Simulation summary

We ran LAK with a full core hole on r2SCAN geometries on the O atom (of those within 4 Å) whose 1s level changes most at an O vacancy (charge 0) in amorphous In-Ga-Zn-O (In:Ga:Zn = 4:2:3) (remark: such values missed their lab check; a learned potential made the glass; some sites may ionize in a larger cell; some sites include a lasting rearrangement of the glass) and found that its spectral centroid E_c of the O K-edge absorption over 528–548 eV at 1 eV broadening, calibrated using the measured ZnO peak and averaged over the 4 sites with 3 In + 1 Zn coordination is 538.19 eV, its 4-site mean of the normalised first moment M_1/M_0 of the O K-edge XAS for absorbers bonded to 1 In, 1 Ga and 1 Zn (528–548 eV integration window, 1 eV broadening, calibrated against the measured ZnO peak) is 538.76 eV, its mean change in the oxygen K-edge X-ray absorption onset energy of the same atom on introducing the defect (23 sites) is -0.28 eV, its ΔE_onset (O K-edge XAS, same atom with defect minus without, min over 23 sites) is -1.00 eV, its maximum signed shift among 23 sites of the O K-edge NEXAFS onset from that of the same atom in the defect-free cell is 0.17 eV and its 1σ spread in the O K-edge onset shift across 23 sites is 0.26 eV.
When the O atom (of those within 4 Å) whose 1s level changes most at an O vacancy (charge +2) in indium zinc oxide (amorphous, 1 In per 1 Zn) is calculated with r2SCAN with a full core hole (remark: such values missed their lab check; a learned potential made the glass; some sites aren't minima in HSE06; some sites include a lasting rearrangement of the glass), the spectral centroid E_c of the O K-edge absorption over 528–548 eV at 1 eV broadening, calibrated using the measured ZnO peak and averaged over the 9 sites with 2 In + 2 Zn coordination is 538.28 eV, the O K-edge NEXAFS centroid position (528 to 548 eV, broadened by 1 eV, energy axis calibrated on the experimental ZnO peak, mean of the 4 absorbing sites with a first coordination shell of 3 In) is 538.21 eV, the spectral centroid E_c of the O K-edge absorption over 528–548 eV at 1 eV broadening, calibrated using the measured ZnO peak and averaged over the 8 sites with 3 In + 1 Zn coordination is 538.15 eV, the spectral centroid E_c of the O K-edge absorption over 528–548 eV at 1 eV broadening, calibrated using the measured ZnO peak and averaged over the 6 sites with 1 In + 3 Zn coordination is 538.58 eV, the mean change in the oxygen K-edge X-ray absorption onset energy of the same atom on introducing the defect (32 sites) is -0.19 eV and the ΔE_onset (O K-edge XAS, same atom with defect minus without, min over 32 sites) is -1.15 eV.